Computed values

We ran r2SCAN meta-GGA on an O atom (bonded to 1 In, 1 Ga and 1 Zn; to 2 In and 1 Ga without the defect; 2.09 Å from the defect) at an O vacancy holding two H (charge +2; as one H on metal and a hydroxyl; the missing O was bonded to 2 In and 1 Zn; nearest metals In at 2.1 Å, Zn at 2.1 Å, In at 2.2 Å, Ga at 2.9 Å and Zn at 3.4 Å) in a-InGaZnO4 (cooling rate 3 K/ps) (remark: such values missed their lab check; a learned potential made the glass) and found that its electric quadrupole coupling constant C_Q of the O-17 nucleus is 3.34 MHz and its quadrupolar asymmetry parameter ηQ is 0.64.